| Crystal | Space group | System | Method | Remark | Result |
|---|---|---|---|---|---|
| MgSnGe₂O₆ | R3 | - | DFT (LDA) | - | direction-averaged hole mass m_h (harmonic mean) 0.625 mₑ |
| TiSn₃NbS₁₀ | P3m1 | neutral point defect V_S (site 1 of 10), 45-atom cell | DFT (LDA) | - | density of states within about 0.4 eV of the Fermi energy 0.257 states/eV per atom |
| Na2TiNi2S4 | C2/m | (010) surface, 5.2 Å film | optB88-vdW | doubtful: it includes the strain energy of another functional's geometry | surface energy per unit area 1.01 J/m2 |
| BaLaAu₄ (100) | I4̄m2 | 6.3 Å film | HISS | - | electron work function 3.31 eV |
| Pd3CuZn | Cmcm | (010) surface, 8.3 Å film | r2SCAN+SOC | doubtful | electron work function 4.83 eV |
| TiV₃ (100) | P4/nmm | 4.5 Å film | hybrid DFT (HSE06) | - | electron work function 3.55 eV |
| GeSi₇ | R3̄m | under +0.8% of biaxial strain in the (0001) plane ({111} on the underlying cubic axes) | DFT (PBEsol) | - | a 4.953 Å; cell parameter along the c axis 24.78 Å |
| Co₃PdNi₂ (110) | P4/mmm | 3.5 Å film | EAM (force field) | - | surface energy per unit area 1.93 J/m2 |
| Hf₃Co₂NiSi₃ | P3m1 | - | SevenNet-l3i5 (machine-learned potential) | - | mean atomic volume 16.4 Å³ per atom |
| Y₈NSe₃S₃ | R3̄m | neutral point defect V_S, 30-atom cell | r2SCAN+SOC | - | density of states within about 0.4 eV of the Fermi energy 0.403 states/eV per atom |
| V₂CSn MAX phase (112̄0) | - | 4.6 Å film | DFT (PBEsol) | - | density of states within about 0.2 eV of the Fermi energy 1.065 states/eV per atom |
| Sr₂HfSe₄ | P2₁/m | - | DFT (r2SCAN) | - | formation energy from the elements -1.92 eV atom⁻¹ |
| TiRh5 | Cmmm | (100) surface, 3.8 Å film | vdW-DF3-opt1 | doubtful: it includes the strain energy of another functional's geometry | surface energy per unit area 2.83 J/m2 |
| In₃GaPAs₃ (112̄0) | P3m1 | 8.4 Å film | HISS | - | electron affinity 3.64 eV |
| Pd₁₄SnSb | P4/mmm | - | hybrid DFT (HSE06) | - | density of states within about 0.4 eV of the Fermi energy 0.568 states/eV per atom |
| Ti3Se | Cmcm | (010) surface, 4.7 Å film | DFT (LDA) | - | density of states within about 0.2 eV of the Fermi energy 1.309 states/eV per atom |